DFT results

Sr2NiZrO6 [#87]
functional: DFT-r2SCAN
mass per unit volume: 5.80 g/cm^3
cohesive energy: 5.82 eV per atom

Ca2SnS4 [#40]
functional: a fit to the RPA's screening (on r2SCAN's bands)
range-separation parameter: 1.25 Å⁻¹

4H-lead iodide [#186]
functional: a thermal average over PBEsol's bands (fitted to HSE06's, with spin-orbit coupling)
m*_cond (electrons, HSE06 bands): 0.417 m₀

Na3TcO2N2 [#5]
functional: r2SCAN+rVV10
calculated electronic band gap: 2.62 eV

zirconium tetrachloride [#12]
functional: r2SCAN+D4
magnetization M: 0.00 μ_B/atom

Sb5Te4 [#12], no spin
functional: DFT-r2SCAN
mass per unit volume: 6.24 g/cm^3
cohesive energy: 2.48 eV per atom
DOS at EF: 0.271 per eV per atom

Si(PO4)(OH) [C2/c]
functional: r2SCAN+rVV10
average volume per atom: 9.0 Å3/atom

Ta2MoH2 [#12]
functional: DFT-PBEsol
lowest optical phonon frequency ω_opt(Γ): 121 cm-1
highest Γ-point phonon frequency without LO–TO splitting: 1542 cm-1
frequency of H vibrating in phase with its periodic images: 1300 cm-1

BaSr2 [#139]
functional: anisotropic Eliashberg theory in PBEsol
Tc (aniso. Eliashberg): 0.0 K

PI3 [P63]
functional: r2SCAN, of the electrons alone
n_max − n_min: 0.265
n: 2.275

PbTiF6 [#166]
functional: DFT-r2SCAN
calculated electronic band gap: 4.81 eV

Zr5CuSb3 [#193]
functional: DFT-r2SCAN
average volume per atom: 20.8 Å3/atom

α-molybdenum trioxide
functional: r2SCAN+D4
remark: or more
heaviest principal electron mass: 50 m₀

Ti2WS8 [#6], temperature: 300
functional: Boltzmann equation in PET-MAD, on a structure that the potential relaxed and DFT didn't
Tr(κL)/3 at room temperature (BTE, ML interatomic potential): 8.21 W/mK
isotopically pure mean κL at room temperature (MLIP, BTE): 8.90 W/mK
mean relative phonon linewidth at room temperature (BTE, machine-learning potential): 5.9 %
coherence (tunnelling) conductivity normalised to total κL at room temperature (BTE, MLIP force constants): 2 %
4-phonon scattering normalised by total scattering for heat-transporting modes at room temperature (phonon Boltzmann equation, MLFF): 12 %
thermal-conductivity-weighted median phonon mean free path at room temperature from the BTE with a machine-learning interatomic potential: 77.3 nm

AgHg2InTe4 [#121]
functional: r2SCAN+rVV10
formation enthalpy: -0.24 eV per atom

Cs2NaSbS4 [#5]
functional: r2SCAN+rVV10
formation enthalpy: -1.02 eV per atom

KNaLi2(SO4)2 [P-3m1]
functional: r2SCAN, of the electrons alone, at long wavelengths
n_max − n_min: 0.027
n: 1.476

A15 Nb3Pt
functional: DFT-PBEsol
logarithmic average phonon frequency ω_log: 13.4 meV
London penetration depth λL in the clean limit: 108 nm
coherence length ξ of the defect-free superconductor: 5 nm
relative width of the superconducting gap distribution on the Fermi surface: 26 %
λ × mean-squared phonon energy: 397 meV²

ThHfN2 [R-3m]
functional: DFT-r2SCAN
lowest of the three principal plasma energies: 4.17 eV
fraction of incident solar radiation absorbed by a flat surface: 32 %
quasi-static Q_LSPR (−ε1/ε2) at 633 nm: 1.77
reflectivity at 633 nm: 78 %
reflectance difference between polarizations at 633 nm: 5 points
plasma frequency anisotropy ωp,mid/ωp,max along the principal axes: 1

diniobium nitride [#58]
functional: DFT-r2SCAN
formation enthalpy: -1.01 eV per atom
experiment: Nb2N (β, hexagonal, L'3 type, P63/mmc): formation enthalpy -61.1 kcal/mol (298 K)

Cs2BiReO6 [#160], gap: HSE06, wavelength: 589, thickness: 500
functional: PBE with spin-orbit coupling, by independent particles and with the shift to HSE06's gap, at 589 nm
SOC-included sub-direct-gap refractive index at 589 nm: 1.98
birefringence Δn at 589 nm for a photon energy below the direct gap with spin-orbit coupling included: 0.028

MoSi2-type Zr2Pd
functional: anisotropic Eliashberg theory in r2SCAN
r2SCAN superconducting critical temperature from the anisotropic Eliashberg equations: 0.5 K

SrGa2AsH2 [#1]
functional: DFT-r2SCAN
high-frequency dielectric constant ε∞ (r2SCAN): 9.92

pyrite-type rhodium dioxide
functional: r2SCAN, for the best-conducting or the mean polarisation
lowest plasmon energy ħω_p (highest-conductivity or averaged polarization): 10.31 eV